DFT results

Task: estimate the Boltzmann equation in the hybrid HSE06, with Cd's mass set to 65.4 result for chalcopyrite CdSnP2 (I-42d, #122) (temperature: 300, mass of: Cd, mass: 65.4).
Answer: average κ_L at 300 K (HSE06 BTE, one element's mass modified) 27.62 W m⁻¹ K⁻¹, lattice thermal conductivity along the most conductive direction at 300 K from the Boltzmann transport equation (HSE06, atomic mass of one element changed) 29.67 W m⁻¹ K⁻¹, lowest directional κ_L at 300 K from the HSE06 phonon Boltzmann transport equation with one element's mass modified 26.59 W m⁻¹ K⁻¹, HSE06 BTE anisotropy factor of κ_lat (max/min over directions) at T = 300 K with the mass of one atomic species changed 1.12, directionally averaged lattice thermal conductivity of the isotopically pure crystal at 300 K from the Boltzmann transport equation using HSE06, with an altered atomic mass for one element 29.24 W m⁻¹ K⁻¹ and phonon ⟨Γ/ω⟩ at 300 K (HSE06, BTE, modified mass for one element) 0.48 %

Task: estimate the Boltzmann equation in the hybrid HSE06, with Te's mass set to 32.1 result for CuAlTe2 (I-42d) (temperature: 300, mass of: Te, mass: 32.1).
Answer: average κ_L at 300 K (HSE06 BTE, one element's mass modified) 7.37 W m⁻¹ K⁻¹, lattice thermal conductivity along the most conductive direction at 300 K from the Boltzmann transport equation (HSE06, atomic mass of one element changed) 7.98 W m⁻¹ K⁻¹, lowest directional κ_L at 300 K from the HSE06 phonon Boltzmann transport equation with one element's mass modified 7.07 W m⁻¹ K⁻¹, HSE06 BTE anisotropy factor of κ_lat (max/min over directions) at T = 300 K with the mass of one atomic species changed 1.13, directionally averaged lattice thermal conductivity of the isotopically pure crystal at 300 K from the Boltzmann transport equation using HSE06, with an altered atomic mass for one element 7.41 W m⁻¹ K⁻¹ and phonon ⟨Γ/ω⟩ at 300 K (HSE06, BTE, modified mass for one element) 2.36 %

Q: What does Boltzmann equation in the hybrid HSE06, with Ca's mass set to 24.3 give for orthorhombic Ca2InSbN4 (Pmn2_1, #31) (temperature: 300, grain: 20, mass of: Ca, mass: 24.3)?
A: The average κ_L at 300 K (HSE06 BTE, one element's mass modified) is 19.51 W m⁻¹ K⁻¹, the lattice thermal conductivity along the most conductive direction at 300 K from the Boltzmann transport equation (HSE06, atomic mass of one element changed) is 26.02 W m⁻¹ K⁻¹, the lowest directional κ_L at 300 K from the HSE06 phonon Boltzmann transport equation with one element's mass modified is 12.15 W m⁻¹ K⁻¹, the HSE06 BTE anisotropy factor of κ_lat (max/min over directions) at T = 300 K with the mass of one atomic species changed is 2.14, the directionally averaged lattice thermal conductivity of the isotopically pure crystal at 300 K from the Boltzmann transport equation using HSE06, with an altered atomic mass for one element is 19.73 W m⁻¹ K⁻¹ and the phonon ⟨Γ/ω⟩ at 300 K (HSE06, BTE, modified mass for one element) is 0.85 %.

Task: estimate the Boltzmann equation in the hybrid HSE06, with Ge's mass set to 28.1 result for Mg4GeSi (R-3m) (temperature: 300, mass of: Ge, mass: 28.1).
Answer: average κ_L at 300 K (HSE06 BTE, one element's mass modified) 10.43 W m⁻¹ K⁻¹, lattice thermal conductivity along the most conductive direction at 300 K from the Boltzmann transport equation (HSE06, atomic mass of one element changed) 10.48 W m⁻¹ K⁻¹, lowest directional κ_L at 300 K from the HSE06 phonon Boltzmann transport equation with one element's mass modified 10.41 W m⁻¹ K⁻¹, HSE06 BTE anisotropy factor of κ_lat (max/min over directions) at T = 300 K with the mass of one atomic species changed 1.01, directionally averaged lattice thermal conductivity of the isotopically pure crystal at 300 K from the Boltzmann transport equation using HSE06, with an altered atomic mass for one element 11.11 W m⁻¹ K⁻¹ and phonon ⟨Γ/ω⟩ at 300 K (HSE06, BTE, modified mass for one element) 1.62 %

Task: estimate the Boltzmann equation in the hybrid HSE06, with Mg's mass set to 137.3 result for rhombohedral Mg2InTaO6 (R3, #146) (temperature: 300, mass of: Mg, mass: 137.3).
Answer: average κ_L at 300 K (HSE06 BTE, one element's mass modified) 7.71 W m⁻¹ K⁻¹, lattice thermal conductivity along the most conductive direction at 300 K from the Boltzmann transport equation (HSE06, atomic mass of one element changed) 8.16 W m⁻¹ K⁻¹, lowest directional κ_L at 300 K from the HSE06 phonon Boltzmann transport equation with one element's mass modified 7.48 W m⁻¹ K⁻¹, HSE06 BTE anisotropy factor of κ_lat (max/min over directions) at T = 300 K with the mass of one atomic species changed 1.09, directionally averaged lattice thermal conductivity of the isotopically pure crystal at 300 K from the Boltzmann transport equation using HSE06, with an altered atomic mass for one element 7.84 W m⁻¹ K⁻¹ and phonon ⟨Γ/ω⟩ at 300 K (HSE06, BTE, modified mass for one element) 2.24 %

Q: What does Boltzmann equation in the hybrid HSE06, with Hg's mass set to 65.4 give for orthorhombic HgTa2O6 (Pbcn, #60) (temperature: 300, mass of: Hg, mass: 65.4)?
A: The average κ_L at 300 K (HSE06 BTE, one element's mass modified) is 2.97 W m⁻¹ K⁻¹, the lattice thermal conductivity along the most conductive direction at 300 K from the Boltzmann transport equation (HSE06, atomic mass of one element changed) is 3.41 W m⁻¹ K⁻¹, the lowest directional κ_L at 300 K from the HSE06 phonon Boltzmann transport equation with one element's mass modified is 2.39 W m⁻¹ K⁻¹, the HSE06 BTE anisotropy factor of κ_lat (max/min over directions) at T = 300 K with the mass of one atomic species changed is 1.42, the directionally averaged lattice thermal conductivity of the isotopically pure crystal at 300 K from the Boltzmann transport equation using HSE06, with an altered atomic mass for one element is 2.99 W m⁻¹ K⁻¹ and the phonon ⟨Γ/ω⟩ at 300 K (HSE06, BTE, modified mass for one element) is 3.45 %.

Q: What does Boltzmann equation in the hybrid HSE06, with La's mass set to 300 give for tetragonal La2SnSe (I4_1/amd, #141) (temperature: 300, mass of: La, mass: 300.0) (remark: without scattering by electrons; metallic, and in good metals electrons carry most of the heat; the lattice part leaves out scattering by electrons, so may be too high)?
A: The average κ_L at 300 K (HSE06 BTE, one element's mass modified) is 5.47 W m⁻¹ K⁻¹, the lattice thermal conductivity along the most conductive direction at 300 K from the Boltzmann transport equation (HSE06, atomic mass of one element changed) is 5.75 W m⁻¹ K⁻¹, the lowest directional κ_L at 300 K from the HSE06 phonon Boltzmann transport equation with one element's mass modified is 4.89 W m⁻¹ K⁻¹, the HSE06 BTE anisotropy factor of κ_lat (max/min over directions) at T = 300 K with the mass of one atomic species changed is 1.18, the directionally averaged lattice thermal conductivity of the isotopically pure crystal at 300 K from the Boltzmann transport equation using HSE06, with an altered atomic mass for one element is 5.49 W m⁻¹ K⁻¹ and the a-axis phonon thermal conductivity κ_ph at T = 300 K from HSE06 Boltzmann transport with one element's mass artificially changed is 5.75 W m⁻¹ K⁻¹.

Task: estimate the Boltzmann equation in the hybrid HSE06, with Ba's mass set to 226 result for BaY2NiO5 (Immm) (temperature: 300, mass of: Ba, mass: 226.0) (remark: without scattering by spins).
Answer: average κ_L at 300 K (HSE06 BTE, one element's mass modified) 2.68 W m⁻¹ K⁻¹, lattice thermal conductivity along the most conductive direction at 300 K from the Boltzmann transport equation (HSE06, atomic mass of one element changed) 3.33 W m⁻¹ K⁻¹, lowest directional κ_L at 300 K from the HSE06 phonon Boltzmann transport equation with one element's mass modified 2.14 W m⁻¹ K⁻¹, HSE06 BTE anisotropy factor of κ_lat (max/min over directions) at T = 300 K with the mass of one atomic species changed 1.56, directionally averaged lattice thermal conductivity of the isotopically pure crystal at 300 K from the Boltzmann transport equation using HSE06, with an altered atomic mass for one element 2.69 W m⁻¹ K⁻¹ and a-axis phonon thermal conductivity κ_ph at T = 300 K from HSE06 Boltzmann transport with one element's mass artificially changed 3.33 W m⁻¹ K⁻¹

Q: What does Boltzmann equation in the hybrid HSE06, with Ru's mass set to 238 give for RuIn3 (P42/mnm) (temperature: 300, mass of: Ru, mass: 238.0)?
A: The average κ_L at 300 K (HSE06 BTE, one element's mass modified) is 3.69 W m⁻¹ K⁻¹, the lattice thermal conductivity along the most conductive direction at 300 K from the Boltzmann transport equation (HSE06, atomic mass of one element changed) is 3.95 W m⁻¹ K⁻¹, the lowest directional κ_L at 300 K from the HSE06 phonon Boltzmann transport equation with one element's mass modified is 3.16 W m⁻¹ K⁻¹, the HSE06 BTE anisotropy factor of κ_lat (max/min over directions) at T = 300 K with the mass of one atomic species changed is 1.25, the directionally averaged lattice thermal conductivity of the isotopically pure crystal at 300 K from the Boltzmann transport equation using HSE06, with an altered atomic mass for one element is 3.72 W m⁻¹ K⁻¹ and the phonon ⟨Γ/ω⟩ at 300 K (HSE06, BTE, modified mass for one element) is 1.18 %.

Task: estimate the Boltzmann equation in the hybrid HSE06, with Ag's mass set to 7 result for monoclinic TmAgW2O8 (C2/m, #12) (temperature: 300, mass of: Ag, mass: 7.0).
Answer: average κ_L at 300 K (HSE06 BTE, one element's mass modified) 1.81 W m⁻¹ K⁻¹, lattice thermal conductivity along the most conductive direction at 300 K from the Boltzmann transport equation (HSE06, atomic mass of one element changed) 2.12 W m⁻¹ K⁻¹, lowest directional κ_L at 300 K from the HSE06 phonon Boltzmann transport equation with one element's mass modified 1.55 W m⁻¹ K⁻¹, HSE06 BTE anisotropy factor of κ_lat (max/min over directions) at T = 300 K with the mass of one atomic species changed 1.36, directionally averaged lattice thermal conductivity of the isotopically pure crystal at 300 K from the Boltzmann transport equation using HSE06, with an altered atomic mass for one element 1.82 W m⁻¹ K⁻¹ and phonon ⟨Γ/ω⟩ at 300 K (HSE06, BTE, modified mass for one element) 4.68 %

Q: What does Boltzmann equation in the hybrid HSE06, with Ga's mass set to 114.8 give for CuCo4GaSe8 (F-43m) (temperature: 300, mass of: Ga, mass: 114.8)?
A: The average κ_L at 300 K (HSE06 BTE, one element's mass modified) is 13.49 W m⁻¹ K⁻¹, the lattice thermal conductivity along the most conductive direction at 300 K from the Boltzmann transport equation (HSE06, atomic mass of one element changed) is 13.49 W m⁻¹ K⁻¹, the lowest directional κ_L at 300 K from the HSE06 phonon Boltzmann transport equation with one element's mass modified is 13.49 W m⁻¹ K⁻¹, the HSE06 BTE anisotropy factor of κ_lat (max/min over directions) at T = 300 K with the mass of one atomic species changed is 1.00, the directionally averaged lattice thermal conductivity of the isotopically pure crystal at 300 K from the Boltzmann transport equation using HSE06, with an altered atomic mass for one element is 13.77 W m⁻¹ K⁻¹ and the phonon ⟨Γ/ω⟩ at 300 K (HSE06, BTE, modified mass for one element) is 0.64 %.

Q: What does Boltzmann equation in the hybrid HSE06, with Li's mass set to 28 give for monoclinic Li2SnSe3 (Cc, #9) (temperature: 300, mass of: Li, mass: 28.0)?
A: The average κ_L at 300 K (HSE06 BTE, one element's mass modified) is 2.10 W m⁻¹ K⁻¹, the lattice thermal conductivity along the most conductive direction at 300 K from the Boltzmann transport equation (HSE06, atomic mass of one element changed) is 2.71 W m⁻¹ K⁻¹, the lowest directional κ_L at 300 K from the HSE06 phonon Boltzmann transport equation with one element's mass modified is 1.79 W m⁻¹ K⁻¹, the HSE06 BTE anisotropy factor of κ_lat (max/min over directions) at T = 300 K with the mass of one atomic species changed is 1.52, the directionally averaged lattice thermal conductivity of the isotopically pure crystal at 300 K from the Boltzmann transport equation using HSE06, with an altered atomic mass for one element is 2.13 W m⁻¹ K⁻¹ and the phonon ⟨Γ/ω⟩ at 300 K (HSE06, BTE, modified mass for one element) is 2.30 %.

Task: estimate the Boltzmann equation in the hybrid HSE06, with Mg's mass set to 200.6 result for tetragonal ordered Mg0.2Hg0.8Te (I-4, #82) (temperature: 300, grain: 20, mass of: Mg, mass: 200.6).
Answer: average κ_L at 300 K (HSE06 BTE, one element's mass modified) 1.30 W m⁻¹ K⁻¹, lattice thermal conductivity along the most conductive direction at 300 K from the Boltzmann transport equation (HSE06, atomic mass of one element changed) 1.33 W m⁻¹ K⁻¹, lowest directional κ_L at 300 K from the HSE06 phonon Boltzmann transport equation with one element's mass modified 1.25 W m⁻¹ K⁻¹, HSE06 BTE anisotropy factor of κ_lat (max/min over directions) at T = 300 K with the mass of one atomic species changed 1.07, directionally averaged lattice thermal conductivity of the isotopically pure crystal at 300 K from the Boltzmann transport equation using HSE06, with an altered atomic mass for one element 1.31 W m⁻¹ K⁻¹ and phonon ⟨Γ/ω⟩ at 300 K (HSE06, BTE, modified mass for one element) 4.55 %

Q: What does Boltzmann equation in the hybrid HSE06, with Mg's mass set to 200 give for rhombohedral MgNi4O8 (R-3m, #166) (temperature: 300, mass of: Mg, mass: 200.0) (remark: without scattering by spins, k-mesh untested)?
A: The average κ_L at 300 K (HSE06 BTE, one element's mass modified) is 18.61 W m⁻¹ K⁻¹, the lattice thermal conductivity along the most conductive direction at 300 K from the Boltzmann transport equation (HSE06, atomic mass of one element changed) is 24.43 W m⁻¹ K⁻¹, the lowest directional κ_L at 300 K from the HSE06 phonon Boltzmann transport equation with one element's mass modified is 6.98 W m⁻¹ K⁻¹, the HSE06 BTE anisotropy factor of κ_lat (max/min over directions) at T = 300 K with the mass of one atomic species changed is 3.50, the directionally averaged lattice thermal conductivity of the isotopically pure crystal at 300 K from the Boltzmann transport equation using HSE06, with an altered atomic mass for one element is 19.85 W m⁻¹ K⁻¹ and the a-axis phonon thermal conductivity κ_ph at T = 300 K from HSE06 Boltzmann transport with one element's mass artificially changed is 24.43 W m⁻¹ K⁻¹.

Task: estimate the Boltzmann equation in the hybrid HSE06, with Mg's mass set to 65.4 result for orthorhombic Mg2InSbN4 (Pmn2_1, #31) (temperature: 300, mass of: Mg, mass: 65.4).
Answer: average κ_L at 300 K (HSE06 BTE, one element's mass modified) 48.93 W m⁻¹ K⁻¹, lattice thermal conductivity along the most conductive direction at 300 K from the Boltzmann transport equation (HSE06, atomic mass of one element changed) 54.99 W m⁻¹ K⁻¹, lowest directional κ_L at 300 K from the HSE06 phonon Boltzmann transport equation with one element's mass modified 40.36 W m⁻¹ K⁻¹, HSE06 BTE anisotropy factor of κ_lat (max/min over directions) at T = 300 K with the mass of one atomic species changed 1.36, directionally averaged lattice thermal conductivity of the isotopically pure crystal at 300 K from the Boltzmann transport equation using HSE06, with an altered atomic mass for one element 56.80 W m⁻¹ K⁻¹ and phonon ⟨Γ/ω⟩ at 300 K (HSE06, BTE, modified mass for one element) 0.41 %

Task: estimate the Boltzmann equation in the hybrid HSE06, with La's mass set to 45 result for La2Hf2O7 pyrochlore (temperature: 300, grain: 20, mass of: La, mass: 45.0).
Answer: average κ_L at 300 K (HSE06 BTE, one element's mass modified) 3.04 W m⁻¹ K⁻¹, lattice thermal conductivity along the most conductive direction at 300 K from the Boltzmann transport equation (HSE06, atomic mass of one element changed) 3.04 W m⁻¹ K⁻¹, lowest directional κ_L at 300 K from the HSE06 phonon Boltzmann transport equation with one element's mass modified 3.04 W m⁻¹ K⁻¹, HSE06 BTE anisotropy factor of κ_lat (max/min over directions) at T = 300 K with the mass of one atomic species changed 1.00, directionally averaged lattice thermal conductivity of the isotopically pure crystal at 300 K from the Boltzmann transport equation using HSE06, with an altered atomic mass for one element 3.04 W m⁻¹ K⁻¹ and phonon ⟨Γ/ω⟩ at 300 K (HSE06, BTE, modified mass for one element) 5.22 %

Q: What does Boltzmann equation in the hybrid HSE06, with Na's mass set to 69 give for Na2MgGeO4 (Pc) (temperature: 300, mass of: Na, mass: 69.0)?
A: The average κ_L at 300 K (HSE06 BTE, one element's mass modified) is 5.09 W m⁻¹ K⁻¹, the lattice thermal conductivity along the most conductive direction at 300 K from the Boltzmann transport equation (HSE06, atomic mass of one element changed) is 5.72 W m⁻¹ K⁻¹, the lowest directional κ_L at 300 K from the HSE06 phonon Boltzmann transport equation with one element's mass modified is 4.59 W m⁻¹ K⁻¹, the HSE06 BTE anisotropy factor of κ_lat (max/min over directions) at T = 300 K with the mass of one atomic species changed is 1.25, the directionally averaged lattice thermal conductivity of the isotopically pure crystal at 300 K from the Boltzmann transport equation using HSE06, with an altered atomic mass for one element is 5.10 W m⁻¹ K⁻¹ and the phonon ⟨Γ/ω⟩ at 300 K (HSE06, BTE, modified mass for one element) is 2.70 %.

Q: What does Boltzmann equation in the hybrid HSE06, with Lu's mass set to 91.2 give for baddeleyite-type LuOF (temperature: 300, mass of: Lu, mass: 91.2)?
A: The average κ_L at 300 K (HSE06 BTE, one element's mass modified) is 7.26 W m⁻¹ K⁻¹, the lattice thermal conductivity along the most conductive direction at 300 K from the Boltzmann transport equation (HSE06, atomic mass of one element changed) is 8.95 W m⁻¹ K⁻¹, the lowest directional κ_L at 300 K from the HSE06 phonon Boltzmann transport equation with one element's mass modified is 5.60 W m⁻¹ K⁻¹, the HSE06 BTE anisotropy factor of κ_lat (max/min over directions) at T = 300 K with the mass of one atomic species changed is 1.60, the directionally averaged lattice thermal conductivity of the isotopically pure crystal at 300 K from the Boltzmann transport equation using HSE06, with an altered atomic mass for one element is 7.27 W m⁻¹ K⁻¹ and the phonon ⟨Γ/ω⟩ at 300 K (HSE06, BTE, modified mass for one element) is 1.97 %.

Q: What does Boltzmann equation in the hybrid HSE06, with Sn's mass set to 28.1 give for SnPN3 (P21) (temperature: 300, mass of: Sn, mass: 28.1)?
A: The average κ_L at 300 K (HSE06 BTE, one element's mass modified) is 21.18 W m⁻¹ K⁻¹, the lattice thermal conductivity along the most conductive direction at 300 K from the Boltzmann transport equation (HSE06, atomic mass of one element changed) is 24.32 W m⁻¹ K⁻¹, the lowest directional κ_L at 300 K from the HSE06 phonon Boltzmann transport equation with one element's mass modified is 19.49 W m⁻¹ K⁻¹, the HSE06 BTE anisotropy factor of κ_lat (max/min over directions) at T = 300 K with the mass of one atomic species changed is 1.25, the directionally averaged lattice thermal conductivity of the isotopically pure crystal at 300 K from the Boltzmann transport equation using HSE06, with an altered atomic mass for one element is 21.27 W m⁻¹ K⁻¹ and the phonon ⟨Γ/ω⟩ at 300 K (HSE06, BTE, modified mass for one element) is 0.96 %.

Q: What does Boltzmann equation in the hybrid HSE06, with N's mass set to 100 give for orthorhombic Zn2TaN3 (Cmc2_1, #36) (temperature: 300, grain: 50, mass of: N, mass: 100.0)?
A: The average κ_L at 300 K (HSE06 BTE, one element's mass modified) is 15.55 W m⁻¹ K⁻¹, the lattice thermal conductivity along the most conductive direction at 300 K from the Boltzmann transport equation (HSE06, atomic mass of one element changed) is 18.81 W m⁻¹ K⁻¹, the lowest directional κ_L at 300 K from the HSE06 phonon Boltzmann transport equation with one element's mass modified is 13.52 W m⁻¹ K⁻¹, the HSE06 BTE anisotropy factor of κ_lat (max/min over directions) at T = 300 K with the mass of one atomic species changed is 1.39, the directionally averaged lattice thermal conductivity of the isotopically pure crystal at 300 K from the Boltzmann transport equation using HSE06, with an altered atomic mass for one element is 15.81 W m⁻¹ K⁻¹ and the phonon ⟨Γ/ω⟩ at 300 K (HSE06, BTE, modified mass for one element) is 0.69 %.

Q: What does Boltzmann equation in the hybrid HSE06, with Ca's mass set to 10 give for monoclinic CaZrSi2O7 (C2, #5) (temperature: 300, mass of: Ca, mass: 10.0)?
A: The average κ_L at 300 K (HSE06 BTE, one element's mass modified) is 3.81 W m⁻¹ K⁻¹, the lattice thermal conductivity along the most conductive direction at 300 K from the Boltzmann transport equation (HSE06, atomic mass of one element changed) is 4.85 W m⁻¹ K⁻¹, the lowest directional κ_L at 300 K from the HSE06 phonon Boltzmann transport equation with one element's mass modified is 3.07 W m⁻¹ K⁻¹, the HSE06 BTE anisotropy factor of κ_lat (max/min over directions) at T = 300 K with the mass of one atomic species changed is 1.58, the directionally averaged lattice thermal conductivity of the isotopically pure crystal at 300 K from the Boltzmann transport equation using HSE06, with an altered atomic mass for one element is 3.83 W m⁻¹ K⁻¹ and the phonon ⟨Γ/ω⟩ at 300 K (HSE06, BTE, modified mass for one element) is 3.32 %.

Task: estimate the Boltzmann equation in the hybrid HSE06, with Al's mass set to 114.8 result for alpha-AlF3 (R-3c, #167) (temperature: 300, mass of: Al, mass: 114.8).
Answer: average κ_L at 300 K (HSE06 BTE, one element's mass modified) 11.44 W m⁻¹ K⁻¹, lattice thermal conductivity along the most conductive direction at 300 K from the Boltzmann transport equation (HSE06, atomic mass of one element changed) 13.14 W m⁻¹ K⁻¹, lowest directional κ_L at 300 K from the HSE06 phonon Boltzmann transport equation with one element's mass modified 10.59 W m⁻¹ K⁻¹, HSE06 BTE anisotropy factor of κ_lat (max/min over directions) at T = 300 K with the mass of one atomic species changed 1.24, directionally averaged lattice thermal conductivity of the isotopically pure crystal at 300 K from the Boltzmann transport equation using HSE06, with an altered atomic mass for one element 11.44 W m⁻¹ K⁻¹ and phonon ⟨Γ/ω⟩ at 300 K (HSE06, BTE, modified mass for one element) 1.75 %

Q: What does Boltzmann equation in the hybrid HSE06, with Zn's mass set to 14 give for wurtsalt ZnZrN2 (temperature: 300, mass of: Zn, mass: 14.0)?
A: The average κ_L at 300 K (HSE06 BTE, one element's mass modified) is 13.89 W m⁻¹ K⁻¹, the lattice thermal conductivity along the most conductive direction at 300 K from the Boltzmann transport equation (HSE06, atomic mass of one element changed) is 14.20 W m⁻¹ K⁻¹, the lowest directional κ_L at 300 K from the HSE06 phonon Boltzmann transport equation with one element's mass modified is 13.27 W m⁻¹ K⁻¹, the HSE06 BTE anisotropy factor of κ_lat (max/min over directions) at T = 300 K with the mass of one atomic species changed is 1.07, the directionally averaged lattice thermal conductivity of the isotopically pure crystal at 300 K from the Boltzmann transport equation using HSE06, with an altered atomic mass for one element is 14.13 W m⁻¹ K⁻¹ and the phonon ⟨Γ/ω⟩ at 300 K (HSE06, BTE, modified mass for one element) is 2.59 %.

Q: What does Boltzmann equation in the hybrid HSE06, with Y's mass set to 114.8 give for beta-Y2Si2O7 (C2/m) (temperature: 300, grain: 20, mass of: Y, mass: 114.8)?
A: The average κ_L at 300 K (HSE06 BTE, one element's mass modified) is 9.14 W m⁻¹ K⁻¹, the lattice thermal conductivity along the most conductive direction at 300 K from the Boltzmann transport equation (HSE06, atomic mass of one element changed) is 11.16 W m⁻¹ K⁻¹, the lowest directional κ_L at 300 K from the HSE06 phonon Boltzmann transport equation with one element's mass modified is 7.01 W m⁻¹ K⁻¹, the HSE06 BTE anisotropy factor of κ_lat (max/min over directions) at T = 300 K with the mass of one atomic species changed is 1.59, the directionally averaged lattice thermal conductivity of the isotopically pure crystal at 300 K from the Boltzmann transport equation using HSE06, with an altered atomic mass for one element is 9.15 W m⁻¹ K⁻¹ and the phonon ⟨Γ/ω⟩ at 300 K (HSE06, BTE, modified mass for one element) is 1.57 %.

Task: estimate the Boltzmann equation in the hybrid HSE06, with Sc's mass set to 88.9 result for thortveitite-type Sc2Si2O7 (temperature: 300, mass of: Sc, mass: 88.9).
Answer: average κ_L at 300 K (HSE06 BTE, one element's mass modified) 8.99 W m⁻¹ K⁻¹, lattice thermal conductivity along the most conductive direction at 300 K from the Boltzmann transport equation (HSE06, atomic mass of one element changed) 9.75 W m⁻¹ K⁻¹, lowest directional κ_L at 300 K from the HSE06 phonon Boltzmann transport equation with one element's mass modified 7.70 W m⁻¹ K⁻¹, HSE06 BTE anisotropy factor of κ_lat (max/min over directions) at T = 300 K with the mass of one atomic species changed 1.27, directionally averaged lattice thermal conductivity of the isotopically pure crystal at 300 K from the Boltzmann transport equation using HSE06, with an altered atomic mass for one element 9.00 W m⁻¹ K⁻¹ and phonon ⟨Γ/ω⟩ at 300 K (HSE06, BTE, modified mass for one element) 1.70 %

Task: estimate the Boltzmann equation in the hybrid HSE06, with In's mass set to 127.6 result for orthorhombic La3InTe2 (Immm, #71) (temperature: 300, mass of: In, mass: 127.6) (remark: without scattering by electrons; metallic, and in good metals electrons carry most of the heat; the lattice part leaves out scattering by electrons, so may be too high).
Answer: average κ_L at 300 K (HSE06 BTE, one element's mass modified) 13.79 W m⁻¹ K⁻¹, lattice thermal conductivity along the most conductive direction at 300 K from the Boltzmann transport equation (HSE06, atomic mass of one element changed) 19.18 W m⁻¹ K⁻¹, lowest directional κ_L at 300 K from the HSE06 phonon Boltzmann transport equation with one element's mass modified 11.05 W m⁻¹ K⁻¹, HSE06 BTE anisotropy factor of κ_lat (max/min over directions) at T = 300 K with the mass of one atomic species changed 1.74, directionally averaged lattice thermal conductivity of the isotopically pure crystal at 300 K from the Boltzmann transport equation using HSE06, with an altered atomic mass for one element 13.96 W m⁻¹ K⁻¹ and a-axis phonon thermal conductivity κ_ph at T = 300 K from HSE06 Boltzmann transport with one element's mass artificially changed 11.14 W m⁻¹ K⁻¹

Q: What does Boltzmann equation in the hybrid HSE06, with Cd's mass set to 24.3 give for cubic ordered Cd0.25Zn0.75O (P-43m, #215) (temperature: 300, mass of: Cd, mass: 24.3)?
A: The average κ_L at 300 K (HSE06 BTE, one element's mass modified) is 27.31 W m⁻¹ K⁻¹, the lattice thermal conductivity along the most conductive direction at 300 K from the Boltzmann transport equation (HSE06, atomic mass of one element changed) is 27.31 W m⁻¹ K⁻¹, the lowest directional κ_L at 300 K from the HSE06 phonon Boltzmann transport equation with one element's mass modified is 27.31 W m⁻¹ K⁻¹, the HSE06 BTE anisotropy factor of κ_lat (max/min over directions) at T = 300 K with the mass of one atomic species changed is 1.00, the directionally averaged lattice thermal conductivity of the isotopically pure crystal at 300 K from the Boltzmann transport equation using HSE06, with an altered atomic mass for one element is 28.93 W m⁻¹ K⁻¹ and the phonon ⟨Γ/ω⟩ at 300 K (HSE06, BTE, modified mass for one element) is 1.37 %.

Q: What does Boltzmann equation in the hybrid HSE06, with N's mass set to 7 give for trigonal ZnHfN2 (P3m1, #156) (temperature: 300, mass of: N, mass: 7.0)?
A: The average κ_L at 300 K (HSE06 BTE, one element's mass modified) is 11.29 W m⁻¹ K⁻¹, the lattice thermal conductivity along the most conductive direction at 300 K from the Boltzmann transport equation (HSE06, atomic mass of one element changed) is 11.85 W m⁻¹ K⁻¹, the lowest directional κ_L at 300 K from the HSE06 phonon Boltzmann transport equation with one element's mass modified is 10.17 W m⁻¹ K⁻¹, the HSE06 BTE anisotropy factor of κ_lat (max/min over directions) at T = 300 K with the mass of one atomic species changed is 1.16, the directionally averaged lattice thermal conductivity of the isotopically pure crystal at 300 K from the Boltzmann transport equation using HSE06, with an altered atomic mass for one element is 11.49 W m⁻¹ K⁻¹ and the phonon ⟨Γ/ω⟩ at 300 K (HSE06, BTE, modified mass for one element) is 2.49 %.

Task: estimate the Boltzmann equation in the hybrid HSE06, with Mg's mass set to 40.1 result for MgAl2O4 spinel (Fd-3m) (temperature: 300, mass of: Mg, mass: 40.1).
Answer: average κ_L at 300 K (HSE06 BTE, one element's mass modified) 33.33 W m⁻¹ K⁻¹, lattice thermal conductivity along the most conductive direction at 300 K from the Boltzmann transport equation (HSE06, atomic mass of one element changed) 33.33 W m⁻¹ K⁻¹, lowest directional κ_L at 300 K from the HSE06 phonon Boltzmann transport equation with one element's mass modified 33.33 W m⁻¹ K⁻¹, HSE06 BTE anisotropy factor of κ_lat (max/min over directions) at T = 300 K with the mass of one atomic species changed 1.00, directionally averaged lattice thermal conductivity of the isotopically pure crystal at 300 K from the Boltzmann transport equation using HSE06, with an altered atomic mass for one element 34.16 W m⁻¹ K⁻¹ and phonon ⟨Γ/ω⟩ at 300 K (HSE06, BTE, modified mass for one element) 0.83 %

Q: What does Boltzmann equation in the hybrid HSE06, with Sr's mass set to 40.1 give for scheelite-type SrMoO4 (I41/a) (temperature: 300, mass of: Sr, mass: 40.1)?
A: The average κ_L at 300 K (HSE06 BTE, one element's mass modified) is 3.06 W m⁻¹ K⁻¹, the lattice thermal conductivity along the most conductive direction at 300 K from the Boltzmann transport equation (HSE06, atomic mass of one element changed) is 3.20 W m⁻¹ K⁻¹, the lowest directional κ_L at 300 K from the HSE06 phonon Boltzmann transport equation with one element's mass modified is 2.77 W m⁻¹ K⁻¹, the HSE06 BTE anisotropy factor of κ_lat (max/min over directions) at T = 300 K with the mass of one atomic species changed is 1.15, the directionally averaged lattice thermal conductivity of the isotopically pure crystal at 300 K from the Boltzmann transport equation using HSE06, with an altered atomic mass for one element is 3.11 W m⁻¹ K⁻¹ and the phonon ⟨Γ/ω⟩ at 300 K (HSE06, BTE, modified mass for one element) is 2.46 %.

Task: estimate the Boltzmann equation in the hybrid HSE06, with Si's mass set to 72.6 result for orthorhombic CaSi2O5 (Pbam, #55) (temperature: 300, mass of: Si, mass: 72.6).
Answer: average κ_L at 300 K (HSE06 BTE, one element's mass modified) 13.13 W m⁻¹ K⁻¹, lattice thermal conductivity along the most conductive direction at 300 K from the Boltzmann transport equation (HSE06, atomic mass of one element changed) 16.74 W m⁻¹ K⁻¹, lowest directional κ_L at 300 K from the HSE06 phonon Boltzmann transport equation with one element's mass modified 10.00 W m⁻¹ K⁻¹, HSE06 BTE anisotropy factor of κ_lat (max/min over directions) at T = 300 K with the mass of one atomic species changed 1.67, directionally averaged lattice thermal conductivity of the isotopically pure crystal at 300 K from the Boltzmann transport equation using HSE06, with an altered atomic mass for one element 13.27 W m⁻¹ K⁻¹ and phonon ⟨Γ/ω⟩ at 300 K (HSE06, BTE, modified mass for one element) 1.13 %

Task: estimate the Boltzmann equation in the hybrid HSE06, with Ge's mass set to 47.9 result for ilmenite-type MnGeO3 (R-3) (temperature: 300, mass of: Ge, mass: 47.9) (remark: without scattering by spins).
Answer: average κ_L at 300 K (HSE06 BTE, one element's mass modified) 10.20 W m⁻¹ K⁻¹, lattice thermal conductivity along the most conductive direction at 300 K from the Boltzmann transport equation (HSE06, atomic mass of one element changed) 11.28 W m⁻¹ K⁻¹, lowest directional κ_L at 300 K from the HSE06 phonon Boltzmann transport equation with one element's mass modified 8.02 W m⁻¹ K⁻¹, HSE06 BTE anisotropy factor of κ_lat (max/min over directions) at T = 300 K with the mass of one atomic species changed 1.41, directionally averaged lattice thermal conductivity of the isotopically pure crystal at 300 K from the Boltzmann transport equation using HSE06, with an altered atomic mass for one element 10.24 W m⁻¹ K⁻¹ and a-axis phonon thermal conductivity κ_ph at T = 300 K from HSE06 Boltzmann transport with one element's mass artificially changed 11.28 W m⁻¹ K⁻¹